Relaxed structures from a DFT study of interstitial H near the interface of Si3N4 on the polar faces of GaN

They can include metastable forms and reference structures, such as a clean host or a free molecule. Learned potentials proposed many of the starting structures, and made any amorphous part.

A periodic cell (Ga75H22N146Si50, charge -1), relaxed in r2SCAN:
293
Lattice="11.4786 0 0 -0.4415 11.4701 0 -0.2932 -0.2245 23.9293" pbc="T T T"
H 7.225 10.337 0.029
N 10.159 1.215 0.457
N 0.033 6.613 0.542
N 9.183 4.386 0.692
N 6.993 1.957 0.805
N 3.838 2.7 0.842
N 0.761 3.552 0.839
N 6.131 4.971 0.754
N 2.166 8.85 0.833
N 10.539 9.628 0.783
N 4.307 11.074 0.801
N 1.685 0.424 0.853
N 3.057 5.77 0.865
N 8.304 7.351 0.923
N 5.264 8.071 0.892
N 7.416 10.403 1.018
Ga 8.738 2.49 1.256
Ga 10.135 7.831 1.339
Ga 9.231 10.965 1.321
Ga 0.402 1.67 1.365
Ga 5.69 3.168 1.403
Ga 10.951 4.866 1.414
Ga 7.844 5.555 1.447
Ga 4.756 6.254 1.402
Ga 1.781 7.023 1.358
Ga 0.84 10.175 1.39
Ga 6.525 0.27 1.46
Ga 3.375 0.891 1.458
Ga 2.583 4.076 1.456
Ga 3.916 9.326 1.502
Ga 6.998 8.612 1.552
N 0.355 1.747 3.341
N 8.796 2.511 3.273
N 10.969 4.841 3.335
N 1.692 7.099 3.346
N 10.106 7.856 3.305
N 9.218 10.944 3.299
N 6.532 0.207 3.409
N 3.473 0.955 3.407
N 5.654 3.27 3.365
N 2.57 4.009 3.401
N 7.875 5.561 3.372
N 4.815 6.329 3.377
N 3.908 9.371 3.418
N 0.813 10.129 3.365
N 7 8.625 3.458
Ga 1.682 0.459 3.99
Ga 10.09 1.244 3.994
Ga 7.011 2.008 3.961
Ga 3.901 2.744 4.025
Ga 0.803 3.519 3.993
Ga 9.211 4.279 3.975
Ga 6.102 5.042 4.013
Ga 3.024 5.816 3.972
Ga -0.053 6.613 4.01
Ga 8.35 7.349 4.009
Ga 2.121 8.87 4.023
Ga 10.528 9.656 3.977
Ga 7.454 10.438 4.01
Ga 5.23 8.096 4.059
Ga 4.343 11.167 4.06
N 7.007 2.013 5.93
N 0.809 3.534 5.945
N 9.217 4.301 5.924
N 3.019 5.829 5.936
N 8.341 7.378 5.949
N 10.522 9.674 5.935
N 1.689 0.479 5.961
N 10.09 1.243 5.955
N 3.902 2.765 5.973
N 6.115 5.063 5.953
N -0.068 6.609 5.956
N 5.226 8.131 5.992
N 2.131 8.901 5.969
N 7.45 10.443 5.959
N 4.343 11.186 5.998
Ga 7.889 5.585 6.549
Ga 6.556 0.236 6.607
Ga 3.449 0.989 6.628
Ga 0.378 1.756 6.618
Ga 8.764 2.52 6.581
Ga 5.673 3.273 6.587
Ga 2.577 4.048 6.593
Ga 10.982 4.814 6.585
Ga 4.779 6.334 6.586
Ga 1.712 7.112 6.589
Ga 10.101 7.905 6.6
Ga 7.004 8.659 6.586
Ga 3.892 9.406 6.623
Ga 0.803 10.173 6.62
Ga 9.208 10.934 6.622
N 8.766 2.539 8.527
N 5.671 3.288 8.533
N 2.579 4.053 8.545
N 11 4.829 8.534
N 7.893 5.618 8.479
N 4.78 6.348 8.525
N 1.718 7.13 8.526
N 10.109 7.945 8.546
N 6.997 8.685 8.53
N 6.54 0.243 8.565
N 3.449 1 8.578
N 0.385 1.763 8.581
N 3.887 9.418 8.562
N 0.805 10.177 8.583
N 9.197 10.943 8.584
Ga 9.209 4.346 9.115
Ga 6.133 5.087 9.116
Ga -0.052 6.643 9.133
Ga 8.335 7.406 9.121
Ga 5.229 8.14 9.138
Ga 10.086 1.263 9.195
Ga 7 2.027 9.182
Ga 3.901 2.786 9.214
Ga 0.837 3.545 9.236
Ga 3.011 5.837 9.185
Ga 2.13 8.901 9.227
Ga 7.421 10.46 9.236
Ga 4.325 11.196 9.226
Ga 1.701 0.473 9.268
Ga 10.537 9.72 9.298
N 9.209 4.4 11.034
N 6.153 5.108 11.041
N -0.052 6.685 11.048
N 8.348 7.451 11.036
N 10.062 1.278 11.127
N 7.011 2.047 11.131
N 3.007 5.845 11.121
N 5.242 8.136 11.067
N 1.697 0.453 11.213
N 3.917 2.8 11.157
N 0.837 3.558 11.229
N 2.144 8.881 11.183
N 7.374 10.495 11.221
N 4.289 11.171 11.176
N 10.536 9.789 11.328
Ga 10.98 4.91 11.638
Ga 8.794 2.619 11.681
Ga 5.694 3.339 11.688
Ga 7.884 5.689 11.692
Ga 4.794 6.344 11.664
Ga 10.099 7.942 11.744
Ga 6.996 8.659 11.715
Ga 0.355 1.733 11.839
Ga 1.684 7.09 11.813
Ga 3.924 9.355 11.761
Ga 6.437 0.314 11.854
Ga 3.442 1.022 11.906
Ga 2.624 4.086 11.915
Ga 9.101 11.054 11.903
Ga 0.918 10.152 12.015
H 3.373 1.11 13.445
H 0.241 1.486 13.372
N 9.09 2.973 13.518
N 5.852 3.597 13.64
N 10.835 5.244 13.559
N 8.1 5.777 13.624
N 4.945 6.273 13.553
N 10.008 7.832 13.638
N 7.003 8.313 13.592
N 6.083 0.556 13.723
H 6.703 4.176 13.727
N 1.429 7.137 13.734
N 3.01 4.293 13.77
N 4.063 8.803 13.754
N 8.99 0.036 13.957
H 0.023 4.561 13.982
N 1.524 9.807 13.976
Si 9.223 4.6 14.062
Si 8.407 7.439 14.153
Si 5.491 7.721 14.19
H 4.201 9.724 14.187
Si 4.585 4.791 14.27
Si -0.191 6.855 14.268
H 0.485 2.641 14.427
Si 2.391 8.353 14.49
H 9.23 10.934 14.502
Si 9.022 1.756 14.702
Si 6.013 2.118 14.736
Si 7.328 -0.035 14.753
N 0.582 3.441 15.057
H 4.598 0.118 15.16
Si 2.221 3.87 15.237
Si 0.835 10.53 15.294
N 7.527 1.574 15.465
N 1.429 0.731 15.557
N 9.294 4.334 15.719
N 10.609 10.562 15.74
N 3.239 2.611 15.818
N 10.212 1.846 15.932
N 5.698 7.666 15.896
N 8.472 7.876 15.86
N 6.478 10.228 15.9
N 4.734 4.749 15.979
N -0.356 6.779 16.022
N 4.323 0.062 16.144
Si 10.709 3.467 16.149
N 2.831 8.039 16.165
Si -0.125 0.722 16.349
Si 2.885 1.095 16.366
H 9.092 5.08 16.371
N 2.02 5.209 16.399
Si 7.03 8.629 16.421
Si 4.741 3.059 16.595
Si 9.805 7.545 16.906
Si 4.378 7.814 16.933
N 1.256 9.933 16.928
Si 0.574 5.727 17.148
Si 5.174 10.723 17.057
H 6.471 1.837 17.202
Si 3.555 5.187 17.189
Si -0.385 10.115 17.346
N -0.348 4.178 17.612
Si 2.514 9.099 17.626
N 5.671 2.162 17.748
N 4.276 9.384 17.714
H 6.82 5.98 17.827
N 2.507 1.27 18.003
N 10.28 8.845 17.992
N -0.167 0.228 18.057
N 3.625 3.823 18.118
N 9.403 6.37 18.076
N 4.117 6.544 18.075
N 7.095 8.729 18.145
N 6.826 0.004 18.24
H 1.936 0.565 18.435
H 8.793 2.085 18.584
N 0.623 6.703 18.596
Si 7.934 5.923 18.786
Si 2.733 2.681 18.91
Si 7.375 10.285 18.927
Si 10.089 3.831 19.037
N 9.657 2.15 19.119
Si 5.895 1.191 19.198
N 8.368 4.362 19.333
Si 10.578 6.451 19.359
N 2.093 8.79 19.375
Si 10.351 0.624 19.457
N 8.971 10.607 19.565
Si 6.488 8.049 19.706
Si 10.105 9.231 19.691
Si 4.287 6.18 19.803
N 4.963 -0.157 20.001
N 1.34 2.978 19.972
Si 1.617 7.205 19.959
N 3.823 2.219 20.148
N 10.942 4.92 20.074
N 5.449 4.829 20.185
N 7.505 6.801 20.234
N 2.574 5.787 20.27
N 9.911 7.691 20.334
N 4.889 7.829 20.281
N 6.633 9.657 20.348
N 6.416 2.399 20.403
Si 7.126 3.966 20.435
N 2.133 0.246 20.563
Si 1.145 4.592 20.606
Si 1.71 9.994 20.628
N -0.041 9.825 20.658
Si 3.765 0.672 20.824
Si 4.909 3.295 20.757
Si 4.77 9.647 20.828
Si 1.141 1.56 21.056
N 10.989 0.898 21.155
H -0.39 10.656 21.151
Si 8.695 7.299 21.47
H 0.184 8.18 21.535
N 0.72 7.312 21.578
N 3.132 9.796 21.726
Si 7.262 10.012 21.936
N 8.369 0.212 22.174
N 7.37 4.257 22.177
N 0.779 4.782 22.322
N 8.215 8.668 22.338
N 4.523 3.587 22.417
N 9.552 5.969 22.369
N 5.531 10.071 22.435
H 7.565 0.754 22.512
N 4.077 0.884 22.5
Si 9.803 1.215 22.51
N 10.117 2.99 22.532
H 5.494 6.087 22.55
N 1.675 2.255 22.552
Si -0.157 6.19 22.645
Si 8.97 4.351 22.84
Si 5.788 4.689 22.924
Si 3.431 2.364 23.048
Si 0.382 3.312 23.044
Si 4.054 10.773 22.978
H 1.939 8.632 23.741
H 10.178 9.389 23.691
H 7.96 7.301 23.841
H 5.007 7.916 23.802

A periodic cell (Ga75H22N146Si50, charge +1), relaxed in r2SCAN:
293
Lattice="11.4786 0 0 -0.4415 11.4701 0 -0.2932 -0.2245 23.9293" pbc="T T T"
H 7.249 10.306 0.031
N 10.165 1.229 0.452
N 0.037 6.629 0.549
N 9.186 4.401 0.689
N 1.692 0.433 0.843
N 6.998 1.964 0.797
N 3.847 2.713 0.844
N 0.767 3.564 0.846
N 6.136 4.978 0.762
N 2.173 8.857 0.835
N 10.545 9.636 0.788
N 4.307 11.091 0.79
N 3.062 5.776 0.863
N 8.309 7.355 0.931
N 5.27 8.078 0.897
N 7.423 10.404 1.019
Ga 8.741 2.498 1.26
Ga 9.239 10.97 1.325
Ga 0.409 1.677 1.368
Ga 5.699 3.17 1.414
Ga 10.954 4.874 1.425
Ga 4.756 6.262 1.415
Ga 1.79 7.03 1.368
Ga 10.139 7.841 1.353
Ga 0.848 10.183 1.391
Ga 6.535 0.275 1.456
Ga 3.376 0.902 1.464
Ga 2.59 4.087 1.469
Ga 7.85 5.561 1.461
Ga 3.922 9.336 1.498
Ga 7.003 8.613 1.563
N 0.362 1.744 3.342
N 8.802 2.506 3.274
N 10.973 4.835 3.343
N 10.113 7.85 3.314
N 9.227 10.94 3.303
N 6.539 0.2 3.407
N 3.48 0.951 3.412
N 5.661 3.263 3.373
N 2.577 4.005 3.411
N 7.881 5.552 3.381
N 4.821 6.319 3.385
N 1.699 7.093 3.353
N 3.916 9.367 3.416
N 0.822 10.127 3.365
N 7.008 8.615 3.467
Ga 1.687 0.453 3.992
Ga 10.098 1.24 3.995
Ga 7.019 1.999 3.964
Ga 3.908 2.738 4.03
Ga 0.809 3.512 4
Ga 9.217 4.27 3.983
Ga 6.109 5.033 4.02
Ga 3.031 5.81 3.983
Ga -0.045 6.606 4.017
Ga 8.359 7.338 4.016
Ga 2.127 8.865 4.023
Ga 10.538 9.65 3.978
Ga 7.463 10.43 4.008
Ga 5.235 8.086 4.058
Ga 4.35 11.16 4.059
N 7.015 1.993 5.935
N 9.223 4.28 5.936
N 3.028 5.812 5.949
N 10.537 9.654 5.94
N 1.695 0.464 5.966
N 10.101 1.23 5.96
N 3.91 2.75 5.983
N 0.816 3.516 5.957
N 6.123 5.039 5.963
N -0.059 6.588 5.965
N 8.352 7.35 5.957
N 5.234 8.101 5.993
N 2.136 8.882 5.974
N 7.463 10.42 5.961
N 4.35 11.165 6.005
Ga 6.568 0.214 6.595
Ga 3.453 0.972 6.619
Ga 0.387 1.738 6.624
Ga 8.772 2.499 6.585
Ga 5.682 3.25 6.59
Ga 2.583 4.031 6.596
Ga 10.987 4.795 6.589
Ga 7.894 5.56 6.56
Ga 4.79 6.306 6.595
Ga 1.718 7.091 6.591
Ga 10.111 7.884 6.599
Ga 7.013 8.629 6.571
Ga 3.901 9.376 6.609
Ga 0.816 10.158 6.62
Ga 9.225 10.917 6.608
N 8.768 2.505 8.541
N 5.678 3.247 8.546
N 11 4.799 8.545
N 7.892 5.576 8.499
N 4.795 6.298 8.544
N 1.724 7.098 8.536
N 7.007 8.633 8.518
N 6.557 0.2 8.562
N 3.454 0.978 8.583
N 0.399 1.736 8.604
N 2.584 4.03 8.56
N 10.12 7.914 8.552
N 3.9 9.364 8.554
N 0.827 10.162 8.6
N 9.225 10.918 8.573
Ga 9.214 4.31 9.125
Ga 6.141 5.033 9.142
Ga -0.046 6.609 9.137
Ga 8.346 7.364 9.118
Ga 5.247 8.089 9.13
Ga 10.095 1.237 9.193
Ga 7.004 1.985 9.182
Ga 3.906 2.766 9.201
Ga 0.84 3.525 9.238
Ga 3.021 5.812 9.193
Ga 2.14 8.867 9.216
Ga 7.455 10.401 9.177
Ga 4.328 11.149 9.161
Ga 1.716 0.456 9.282
Ga 10.555 9.688 9.279
N 8.359 7.39 11.036
N 10.074 1.253 11.138
N 9.206 4.349 11.052
N 6.156 5.008 11.095
N 3.013 5.815 11.144
N -0.051 6.645 11.06
N 5.26 8.056 11.07
N 4.286 11.1 11.111
N 7 1.962 11.159
N 3.909 2.778 11.17
N 0.835 3.539 11.241
N 2.149 8.844 11.18
N 7.444 10.397 11.151
N 1.741 0.45 11.293
N 10.57 9.757 11.324
Ga 6.494 0.149 11.696
Ga 8.782 2.575 11.694
Ga 5.69 3.249 11.739
Ga 10.966 4.879 11.651
Ga 7.886 5.637 11.71
Ga 4.807 6.263 11.694
Ga 10.104 7.909 11.733
Ga 7.011 8.593 11.702
Ga 3.938 9.278 11.725
Ga 3.523 0.989 11.809
Ga 1.68 7.061 11.814
Ga 0.355 1.73 11.859
Ga 2.604 4.07 11.915
Ga 9.137 11.009 11.854
Ga 0.941 10.118 12.006
H 0.197 1.533 13.394
N 6.081 -0.051 13.534
H 3.989 1.231 13.466
N 8.93 2.963 13.55
N 10.796 5.207 13.587
N 8.085 5.789 13.631
N 5.019 6.103 13.594
N 10.007 7.831 13.634
N 6.99 8.293 13.598
N 1.405 7.141 13.741
N 4.067 8.658 13.731
N 5.602 3.18 13.825
N 2.952 4.272 13.795
N 8.992 0.008 13.947
H -0.017 4.538 14.003
N 1.607 9.842 13.981
H 6.566 3.439 14.067
Si 9.15 4.584 14.081
Si 8.41 7.428 14.149
H 4.316 9.602 14.056
Si 5.509 7.603 14.191
Si 4.558 4.657 14.341
Si -0.214 6.84 14.268
Si 5.568 1.38 14.415
H 0.431 2.656 14.446
Si 2.395 8.335 14.484
H 9.288 10.972 14.483
Si 6.93 11.176 14.625
Si 8.796 1.726 14.704
N 7.187 1.387 15.237
N 0.54 3.39 15.152
H 3.836 11.044 15.242
Si 2.162 3.908 15.254
Si 0.859 10.579 15.262
N 1.448 0.798 15.497
N 9.199 4.333 15.749
N 10.642 10.606 15.698
N 3.349 2.708 15.828
N 4.572 0.346 15.853
N 10.052 1.833 15.914
N 5.697 7.639 15.906
N 8.478 7.856 15.862
N 6.584 10.167 15.939
N -0.379 6.784 16.02
N 4.709 4.796 16.079
Si 10.601 3.453 16.175
N 2.808 8.044 16.174
Si -0.175 0.775 16.29
Si 2.88 1.207 16.315
H 9.044 5.121 16.363
N 1.957 5.244 16.396
Si 7.047 8.569 16.447
Si 9.814 7.576 16.907
Si 4.378 7.904 16.905
N 1.294 10.037 16.906
H 6.379 1.976 17.027
Si 4.517 3.305 16.962
Si 5.336 10.805 17.012
Si 3.454 5.372 17.202
Si 0.502 5.739 17.158
Si -0.364 10.183 17.323
N 4.252 9.557 17.539
N 11.075 4.192 17.616
Si 2.505 9.152 17.615
N 5.602 2.21 17.653
H 6.819 6.039 17.835
N 2.522 1.359 17.95
N -0.167 0.303 18.009
N 10.313 8.898 17.962
N 9.404 6.423 18.093
N 4.07 6.675 18.1
N 6.875 0.102 18.205
N 3.5 3.974 18.188
N 7.083 8.76 18.16
H 1.965 0.628 18.368
N 0.612 6.732 18.593
H 8.73 2.127 18.701
Si 7.933 5.978 18.795
Si 7.395 10.335 18.915
Si 2.667 2.731 18.962
N 9.646 2.192 19.138
Si 10.065 3.871 19.058
Si 5.885 1.249 19.165
N 8.358 4.41 19.329
N 2.109 8.836 19.343
Si 10.362 0.672 19.446
Si 10.572 6.496 19.381
N 8.99 10.652 19.53
Si 6.505 8.104 19.733
Si 10.12 9.275 19.667
Si 4.28 6.258 19.832
N 4.971 -0.098 19.952
N 1.309 3.019 19.991
Si 1.609 7.251 19.951
N 3.842 2.264 20.096
N 10.933 4.961 20.081
N 5.431 4.884 20.157
N 6.406 2.465 20.334
N 2.572 5.843 20.274
N 7.504 6.841 20.251
N 9.903 7.75 20.33
N 4.894 7.906 20.275
N 6.645 9.731 20.335
Si 7.124 4.026 20.436
N 2.142 0.306 20.515
Si 1.125 4.644 20.631
N -0.021 9.873 20.614
Si 1.722 10.049 20.598
Si 3.776 0.714 20.806
Si 4.902 3.352 20.75
Si 4.781 9.711 20.823
Si 1.132 1.582 21.076
H -0.382 10.686 21.132
N 10.994 0.919 21.151
Si 8.699 7.351 21.484
H 0.173 8.217 21.529
N 0.712 7.352 21.566
N 3.14 9.864 21.687
Si 7.265 10.076 21.936
N 8.366 0.269 22.16
N 7.368 4.282 22.171
N 0.778 4.82 22.334
N 8.209 8.726 22.33
N 4.522 3.62 22.405
N 9.551 6.01 22.369
N 5.53 10.131 22.415
H 7.57 0.802 22.535
N 4.085 0.928 22.475
Si 9.805 1.247 22.521
N 10.127 3.021 22.526
N 1.682 2.289 22.551
H 5.5 6.105 22.554
Si -0.159 6.228 22.663
Si 8.974 4.381 22.844
Si 5.791 4.71 22.945
Si 4.055 10.818 22.975
Si 3.435 2.395 23.056
Si 0.385 3.342 23.056
H 1.938 8.631 23.742
H 10.182 9.397 23.696
H 5.015 7.911 23.806
H 7.961 7.288 23.85

A periodic cell (Ga75H22N146Si50, charge +1), relaxed in r2SCAN:
293
Lattice="11.4786 0 0 -0.4415 11.4701 0 -0.2932 -0.2245 23.9293" pbc="T T T"
H 7.243 10.306 0.028
N 10.16 1.228 0.45
N 0.033 6.629 0.544
N 9.182 4.4 0.686
N 1.688 0.433 0.842
N 6.994 1.964 0.795
N 3.842 2.712 0.841
N 0.762 3.564 0.842
N 6.13 4.976 0.758
N 2.169 8.857 0.831
N 10.541 9.636 0.784
N 4.302 11.091 0.788
N 3.058 5.775 0.859
N 8.305 7.355 0.928
N 5.266 8.078 0.893
N 7.418 10.404 1.017
Ga 8.737 2.498 1.256
Ga 10.135 7.841 1.347
Ga 9.234 10.97 1.322
Ga 0.405 1.677 1.364
Ga 5.694 3.17 1.412
Ga 10.95 4.874 1.42
Ga 4.752 6.261 1.41
Ga 1.786 7.029 1.363
Ga 0.844 10.184 1.387
Ga 6.53 0.274 1.454
Ga 3.372 0.901 1.462
Ga 2.585 4.086 1.466
Ga 7.845 5.56 1.456
Ga 3.918 9.336 1.495
Ga 7 8.614 1.56
N 0.36 1.744 3.34
N 8.798 2.507 3.272
N 10.97 4.835 3.339
N 1.697 7.093 3.349
N 10.11 7.85 3.308
N 9.224 10.941 3.3
N 6.536 0.2 3.406
N 3.477 0.952 3.411
N 5.657 3.262 3.371
N 2.574 4.005 3.408
N 7.877 5.552 3.377
N 4.818 6.319 3.381
N 3.913 9.368 3.413
N 0.819 10.127 3.362
N 7.005 8.616 3.464
Ga 1.685 0.454 3.99
Ga 10.095 1.24 3.99
Ga 7.016 1.999 3.961
Ga 3.904 2.738 4.03
Ga 0.806 3.513 3.996
Ga 9.214 4.271 3.979
Ga 6.105 5.034 4.016
Ga 3.028 5.811 3.979
Ga -0.048 6.606 4.012
Ga 8.356 7.338 4.01
Ga 2.125 8.865 4.019
Ga 10.535 9.649 3.972
Ga 7.459 10.431 4.005
Ga 5.232 8.086 4.053
Ga 4.347 11.16 4.057
N 7.013 1.992 5.936
N 9.221 4.281 5.932
N 3.026 5.812 5.944
N 10.536 9.654 5.933
N 1.695 0.465 5.966
N 10.1 1.231 5.957
N 3.907 2.749 5.985
N 0.815 3.518 5.954
N 6.12 5.039 5.96
N -0.06 6.589 5.959
N 8.35 7.351 5.951
N 5.231 8.102 5.988
N 2.135 8.882 5.969
N 7.459 10.421 5.96
N 4.348 11.166 6.005
Ga 6.565 0.214 6.596
Ga 3.453 0.971 6.622
Ga 0.386 1.741 6.618
Ga 8.77 2.501 6.58
Ga 5.68 3.252 6.586
Ga 2.581 4.034 6.596
Ga 10.986 4.797 6.585
Ga 7.891 5.561 6.555
Ga 4.787 6.307 6.592
Ga 1.717 7.092 6.589
Ga 10.11 7.884 6.593
Ga 7.01 8.628 6.565
Ga 3.899 9.375 6.607
Ga 0.815 10.157 6.614
Ga 9.225 10.917 6.601
N 8.766 2.508 8.539
N 5.677 3.249 8.546
N 11.002 4.802 8.54
N 7.89 5.578 8.493
N 4.793 6.299 8.538
N 1.725 7.099 8.532
N 10.118 7.914 8.545
N 7.005 8.632 8.509
N 6.554 0.201 8.572
N 3.458 0.974 8.595
N 0.398 1.741 8.599
N 2.584 4.032 8.561
N 3.898 9.364 8.55
N 0.826 10.162 8.591
N 9.228 10.919 8.566
Ga 9.215 4.317 9.119
Ga 6.138 5.039 9.141
Ga -0.045 6.613 9.136
Ga 8.345 7.365 9.113
Ga 5.242 8.09 9.134
Ga 10.095 1.239 9.184
Ga 7.004 1.992 9.174
Ga 3.906 2.771 9.197
Ga 0.839 3.53 9.238
Ga 3.021 5.817 9.199
Ga 2.14 8.867 9.221
Ga 7.461 10.394 9.16
Ga 4.326 11.134 9.172
Ga 1.707 0.453 9.269
Ga 10.558 9.684 9.272
N 9.207 4.357 11.044
N 8.357 7.394 11.03
N 10.074 1.256 11.131
N 6.155 5.009 11.089
N 3.015 5.821 11.147
N -0.052 6.651 11.055
N 5.26 8.057 11.062
N 7.452 10.395 11.139
N 4.3 11.083 11.145
N 7.003 1.97 11.168
N 3.911 2.779 11.178
N 0.835 3.543 11.241
N 2.142 8.849 11.169
N 1.735 0.449 11.285
N 10.572 9.757 11.312
Ga 6.521 0.161 11.624
Ga 3.516 0.984 11.735
Ga 8.794 2.587 11.684
Ga 5.69 3.264 11.75
Ga 10.967 4.89 11.651
Ga 7.881 5.643 11.706
Ga 4.809 6.272 11.712
Ga 10.101 7.91 11.735
Ga 7.004 8.587 11.7
Ga 1.679 7.07 11.829
Ga 3.917 9.226 11.811
Ga 9.15 11.003 11.826
Ga 0.356 1.737 11.854
Ga 2.602 4.083 11.921
Ga 0.941 10.112 12.017
H 0.191 1.529 13.386
N 6.095 -0.102 13.544
H 4.085 1.248 13.509
N 8.939 2.979 13.536
H 4.983 10.588 13.536
N 10.796 5.224 13.583
N 8.084 5.801 13.619
N 5.069 6.105 13.597
N 9.99 7.846 13.634
N 6.972 8.327 13.598
N 1.395 7.172 13.741
N 4.04 8.66 13.701
N 5.608 3.191 13.827
N 2.965 4.277 13.796
N 8.995 0.011 13.947
H -0.014 4.559 14.001
N 1.576 9.862 13.953
H 6.572 3.444 14.069
Si 9.153 4.603 14.073
Si 8.387 7.444 14.143
Si 5.433 7.675 14.168
Si 4.573 4.683 14.338
Si -0.214 6.868 14.266
Si 5.489 1.405 14.434
H 0.429 2.659 14.438
Si 2.46 8.374 14.434
H 9.309 10.976 14.465
Si 8.798 1.738 14.676
Si 6.972 11.158 14.671
N 7.164 1.374 15.147
N 0.541 3.392 15.145
Si 2.167 3.907 15.248
Si 0.839 10.579 15.244
H 3.834 10.977 15.264
N 1.431 0.802 15.492
N 9.193 4.338 15.738
N 10.622 10.612 15.692
N 4.567 0.311 15.844
N 3.362 2.686 15.812
N 10.038 1.839 15.902
N 5.677 7.648 15.894
N 8.465 7.851 15.861
N -0.388 6.787 16.016
N 6.588 10.165 15.962
N 4.704 4.791 16.079
Si 10.596 3.459 16.164
N 2.798 8.049 16.166
Si -0.19 0.779 16.285
Si 2.866 1.193 16.31
H 9.039 5.126 16.355
N 1.955 5.237 16.393
Si 7.029 8.548 16.45
Si 9.805 7.574 16.901
Si 4.362 7.908 16.894
N 1.279 10.042 16.892
H 6.388 1.982 17.04
Si 4.513 3.301 16.957
Si 5.321 10.793 17.027
Si 0.498 5.742 17.148
Si 3.451 5.372 17.199
Si -0.376 10.184 17.313
N 5.599 2.205 17.648
N 11.068 4.192 17.608
Si 2.488 9.146 17.595
N 4.239 9.555 17.552
H 6.81 6.039 17.834
N 2.515 1.353 17.944
N -0.179 0.306 18.003
N 10.304 8.899 17.956
N 9.396 6.422 18.089
N 4.064 6.675 18.096
N 6.868 0.102 18.206
N 3.493 3.966 18.179
N 7.073 8.752 18.162
H 1.948 0.628 18.359
N 0.604 6.729 18.587
H 8.704 2.131 18.742
Si 7.926 5.978 18.792
Si 7.388 10.33 18.914
Si 2.663 2.725 18.957
Si 10.058 3.871 19.049
N 9.638 2.192 19.136
Si 5.876 1.246 19.168
N 8.35 4.409 19.323
N 2.096 8.836 19.333
Si 10.352 0.671 19.442
Si 10.566 6.494 19.375
N 8.982 10.651 19.528
Si 6.496 8.1 19.733
Si 10.114 9.274 19.662
Si 4.272 6.258 19.826
Si 1.602 7.25 19.942
N 4.966 -0.102 19.953
N 1.307 3.017 19.987
N 3.844 2.257 20.086
N 10.926 4.958 20.075
N 5.423 4.882 20.153
N 6.403 2.464 20.331
N 2.563 5.84 20.267
N 7.497 6.837 20.251
N 9.897 7.749 20.325
N 4.886 7.902 20.278
N 6.638 9.727 20.334
Si 7.117 4.027 20.433
N 2.135 0.304 20.511
Si 1.12 4.643 20.624
N -0.029 9.872 20.611
Si 1.714 10.046 20.589
Si 4.897 3.349 20.746
Si 3.769 0.709 20.803
Si 4.773 9.706 20.821
N 10.987 0.918 21.147
Si 1.126 1.58 21.073
H -0.39 10.684 21.13
Si 8.694 7.349 21.48
H 0.167 8.215 21.524
N 0.706 7.35 21.561
N 3.132 9.864 21.682
Si 7.258 10.073 21.934
N 8.36 0.267 22.159
N 7.362 4.281 22.168
N 0.772 4.818 22.328
N 8.203 8.724 22.328
N 4.515 3.618 22.401
N 9.546 6.008 22.365
N 5.523 10.128 22.414
H 7.565 0.799 22.534
N 4.078 0.927 22.472
Si 9.8 1.246 22.517
N 1.676 2.287 22.547
N 10.121 3.02 22.524
H 5.491 6.103 22.551
Si -0.163 6.227 22.657
Si 8.968 4.38 22.84
Si 5.784 4.708 22.94
Si 4.048 10.817 22.971
Si 3.428 2.393 23.053
Si 0.379 3.341 23.052
H 1.934 8.632 23.739
H 10.178 9.398 23.692
H 7.956 7.289 23.846
H 5.013 7.912 23.803
